Calculated properties

Zn2Hg2SeTe3 (P3m1, no. 156) / SG4 / lowest optical phonon frequency at Γ (imaginary shown as negative): 20.16 cm⁻¹
Pb6SSe5 (C2/m, no. 12) / DFT (LDA) / volume: 27 Å³/atom